DFT results

With r2SCAN, we obtain for Li substituting for Si in HfNi$_{2}$Si$_{2}$ (hafnium nickel silicide) (#139) (with 25% lithium) a lattice constant a of 3.715 Å, a length of lattice vector c of 9.602 Å, an average nearest-neighbor distance at the 5-coordinate dopant site of 2.249 Å and an atomic volume change ΔΩ/Ω$_{0}$ of -0.701 %.
With HSE06, we obtain for the Ba-Mg-Bi compound Ba$_{2}$MgBi$_{2}$ (#36) a lattice constant a of 5.002 Å, a length of lattice vector b of 18.68 Å, a length of lattice vector c of 8.642 Å, a ρ of 5.896 g/cm³, an average nearest-neighbor distance ⟨d$_{NN}$⟩ of 3.194 Å and a closest atom–atom distance of 2.959 Å.
Calculations on Ta substituting for Ti (site 1 of 3) in Ti$_{10}$Ga$_{6}$C (titanium gallium carbide) (#162) (with 10% tantalum) with r2SCAN yield a lattice constant a of 7.587 Å, a length of lattice vector c of 5.309 Å, an average nearest-neighbor distance at the 8-coordinate dopant site of 2.697 Å and an atomic volume change ΔΩ/Ω$_{0}$ of 0.471 %.
With r2SCAN+D3(BJ), we obtain for HfTiPt$_{2}$Se$_{8}$ (hafnium titanium platinum selenide) (#5) a lattice constant a of 12.28 Å, a length of lattice vector b of 7.085 Å and a length of lattice vector c of 6.348 Å.
With r2SCAN, we obtain for Pb substituting for Ga in AgZnGaTe$_{3}$ (silver zinc gallium telluride) (#8) (with 25% lead) a lattice constant a of 14.72 Å, a length of lattice vector b of 4.438 Å, a length of lattice vector c of 6.318 Å, an average nearest-neighbor distance at the 4-coordinate dopant site of 2.989 Å and an atomic volume change ΔΩ/Ω$_{0}$ of 3.471 %.
Calculations on the La-Ag-Zn compound La$_{2}$AgZn (#6) with PBEsol yield a lattice constant a of 3.741 Å, a length of lattice vector b of 4.678 Å, a length of lattice vector c of 6.242 Å, a ρ of 7.190 g/cm³, an average nearest-neighbor distance ⟨d$_{NN}$⟩ of 2.986 Å and a La–neighbour distance averaged over the 7 closest atoms of 3.200 Å.
Calculations on S substituting for P (site 2 of 2) in CsP$_{2}$H$_{3}$O$_{6}$ (#2) (1-in-4 replacement) with PBEsol yield a lattice constant a of 7.588 Å, a length of lattice vector b of 7.820 Å, a length of lattice vector c of 7.795 Å, an average nearest-neighbor distance at the 3-coordinate dopant site of 1.488 Å and an atomic volume change ΔΩ/Ω$_{0}$ of 1.221 %.
With r2SCAN, we obtain for S substituting for Cl in Ba$_{2}$NCl (#166) (1-in-7 replacement) a lattice constant a of 4.138 Å, a length of lattice vector c of 22.44 Å, an average nearest-neighbor distance at the 6-coordinate dopant site of 3.215 Å and an atomic volume change ΔΩ/Ω$_{0}$ of -0.231 %.